First-principles data

formula, symmetry, case, method, remark, dissolution energy of Ge from bulk Ge (V-rich) [eV], dissolution energy of Ge from bulk Ge (N-rich) [eV]
trigonal V2N, "P-31m, no. 162", "Ge dopant on a N site, most stable of the symmetry-inequivalent sites, chemical-potential limits from the pure elements or the onset of spontaneous vacancies, other compounds neglected", RPBE on r²SCAN geometries, not checked against measurements, 3.14, 5.69